First-principles data

[r2SCAN+rVV10] m-WO3(001), initially bare, θ(HBr) = 3.7 nm⁻², periodic surface cell, 1.08 nm² in area (remark: from a provisional projection): mean ICOHP per Br–W bond, added Br with 1 W neighbours = -2.91 eV, avg. Br-W bond order from ICOBI, added Br on 1 W = 0.53